Computed values

r2SCAN+rVV10 gives acetic acid adsorbed on Si(100)-(2×1), with one NH2 and one H on each dimer, and every NH2 on the same side of the row (coverage 0.85 per nm², intact) (remark: at best metastable, as a reacted form is lower in r2SCAN+rVV10) a distortion energy of the surface on adsorption of 0.08 eV, an adsorbate contribution to the deformation energy of 0.09 eV, an E_int between the deformed adsorbate and surface of -0.92 eV and a nonlocal dispersion contribution to the adsorption energy of -0.18 eV.

r2SCAN+rVV10 gives the Cl2 adsorption complex on OH-covered amorphous SiO2, with 4.1 OH groups/nm² (molecular adsorption, coverage 0.69 nm⁻²) (remark: one small patch, and a learned potential made the glass; the surface is metastable, as it has a lower form) a distortion energy of the surface on adsorption of 0.01 eV, an adsorbate contribution to the deformation energy of 0.00 eV, an E_int between the deformed adsorbate and surface of -0.47 eV, a nonlocal dispersion contribution to the adsorption energy of -0.19 eV, a change in zero-point energy upon adsorption of 0.02 eV and a highest-frequency harmonic mode of the adsorbate of 525 cm^-1.

r2SCAN+rVV10 gives WCl5 adsorbed on hydroxylated monoclinic HfO2(-111) with 2.3 × 10¹⁴ terminal and 2.3 × 10¹⁴ bridging OH per cm² (molecular adsorption, coverage 0.76 nm⁻²) (remark: at best metastable, as a reacted form is lower in r2SCAN+rVV10; a bond of the surface opens) a distortion energy of the surface on adsorption of 3.84 eV, an adsorbate contribution to the deformation energy of 2.04 eV, an E_int between the deformed adsorbate and surface of -9.11 eV, a nonlocal dispersion contribution to the adsorption energy of -0.58 eV, a change in zero-point energy upon adsorption of 0.03 eV and a highest-frequency harmonic mode of the adsorbate of 389 cm^-1.

r2SCAN+rVV10 predicts that F adatom on amorphous Al2O3 with 7.2 OH/nm² (adsorbate surface density 0.90 × 10¹⁸ m⁻²) (remark: one small patch, and a learned potential made the glass; the surface is metastable, as it has a lower form; a bond of the surface opens) has a distortion energy of the surface on adsorption of 3.51 eV, an E_int between the deformed adsorbate and surface of -6.10 eV, a nonlocal dispersion contribution to the adsorption energy of -0.07 eV, a change in zero-point energy upon adsorption of 0.06 eV and a highest-frequency harmonic mode of the adsorbate of 787 cm^-1.